LDA run on ordered In0.4Al0.6As (R3m), +1% biaxial strain in the (0001) plane finished: lattice strain Δd/d_0 of the (0001) planes = -0.571 %
PBE+U run on Bi4CrAl7O18 (P2) finished: largest on-site spin moment = 2.920 μB